Simulation summary

Task: estimate the DFT (PBEsol) result for a two-dimensional crystal of stannous sulfate (SnSO4).
Answer: electron affinity 3.61 eV

Task: estimate the r²SCAN+D3(BJ)-ATM result for a two-dimensional crystal of SnSeS (+3% biaxial strain in its plane).
Answer: electron affinity 5.41 eV

Q: What does HSE06 hybrid DFT give for a two-dimensional crystal of WMoS4 (-0.75% biaxial strain in its plane)?
A: The electron affinity is 3.88 eV.

Q: What does HSE06@PBE give for a two-dimensional crystal of lead sulfide (PbS) (on the lattice of SnS)?
A: The electron affinity is 2.84 eV.

Q: What does PBE0@PBE give for a two-dimensional crystal of Hf2SSe3?
A: The electron affinity is 4.39 eV.

Q: What does DFT (PBE) give for a sheet of Nb2HfMoS4Se4 (remark: doubtful)?
A: The electron affinity is 5.61 eV.

Q: What does rSCAN give for a two-dimensional crystal of NbS2Cl2 (on the lattice of NbS2Br2)?
A: The electron affinity is 4.22 eV.

Task: estimate the DFT-LDA result for a sheet of GaTe (+0.75% biaxial strain in its plane).
Answer: electron affinity 4.01 eV

Q: What does r2SCAN meta-GGA give for a two-dimensional crystal of copper tungsten sulfide (Cu2WS4)?
A: The electron affinity is 4.10 eV.

Q: What does DFT (PBE) give for a two-dimensional crystal of aluminum chloride (AlCl3) (+1% biaxial strain in its plane)?
A: The electron affinity is 2.52 eV.

Q: What does PBE+D2 give for a two-dimensional crystal of GeSb2S4 (remark: doubtful)?
A: The electron affinity is 5.90 eV.

Q: What does DFT (PBE) give for a two-dimensional crystal of HfSnS4?
A: The electron affinity is 6.29 eV.

Task: estimate the DFT (PBEsol) result for a two-dimensional crystal of hafnium diselenide (HfSe2) (+1.6% biaxial strain in its plane).
Answer: electron affinity 4.98 eV

Task: estimate the HSE06 hybrid DFT result for a sheet of CaCdCl4 (-3% uniaxial strain in its plane, at right angles to a shortest lattice vector).
Answer: electron affinity 3.49 eV

Q: What does r2SCAN meta-GGA give for a two-dimensional crystal of GeScSbTe4 (remark: doubtful)?
A: The electron affinity is 5.18 eV.

Task: estimate the DFT (PBEsol) result for a two-dimensional crystal of RuMnCl6 (remark: doubtful).
Answer: electron affinity 5.80 eV

Q: What does r2SCAN meta-GGA give for a sheet of MoSSe?
A: The electron affinity is 4.21 eV.

Task: estimate the HSE06@PBE result for a two-dimensional crystal of BiSbS3 (+1.5% uniaxial strain in its plane, at right angles to a shortest lattice vector) (remark: doubtful).
Answer: electron affinity 5.05 eV

Task: estimate the DFT (PBE) result for a two-dimensional crystal of HgGeI4.
Answer: electron affinity 5.05 eV

Task: estimate the SCAN result for a two-dimensional crystal of hafnium ditelluride (HfTe2) (+3% biaxial strain in its plane).
Answer: electron affinity 4.74 eV

Q: What does DFT (PBE) give for a two-dimensional crystal of aluminum bromide (AlBr3)?
A: The electron affinity is 2.90 eV.

Task: estimate the DFT (PBE) result for a two-dimensional crystal of BiSb3Te6 (+3% biaxial strain in its plane).
Answer: electron affinity 4.70 eV

Q: What does DFT (PBEsol) give for a two-dimensional crystal of arsenic triiodide (AsI3) (+1% biaxial strain in its plane)?
A: The electron affinity is 3.96 eV.

Q: What does WC give for a two-dimensional crystal of tin monoxide (SnO) (-1% uniaxial strain along a shortest lattice vector)?
A: The electron affinity is 2.30 eV.

Task: estimate the DFT (PBEsol) result for a two-dimensional crystal of V2MoO8 (+1% uniaxial strain along a shortest lattice vector, other dimensions held) (remark: doubtful).
Answer: electron affinity 7.16 eV

Task: estimate the DFT (PBEsol) result for a two-dimensional crystal of WSeTe (remark: doubtful).
Answer: electron affinity 3.20 eV

Task: estimate the DFT (PBE) result for a sheet of SnSe.
Answer: electron affinity 3.47 eV

Q: What does r2SCAN meta-GGA give for a sheet of ZrI2?
A: The electron affinity is 3.80 eV.

Task: estimate the PBE+D3(BJ) result for a two-dimensional crystal of Sb2SeTe2 (remark: doubtful).
Answer: electron affinity 4.05 eV

Q: What does r2SCAN meta-GGA give for a two-dimensional crystal of SnSb2Te4?
A: The electron affinity is 4.20 eV.

Task: estimate the r2SCAN meta-GGA result for a sheet of In2SeS (remark: doubtful).
Answer: electron affinity 4.42 eV

Q: What does HSE06 hybrid DFT give for a sheet of MoS2 (on the lattice of MoSe2)?
A: The electron affinity is 4.66 eV.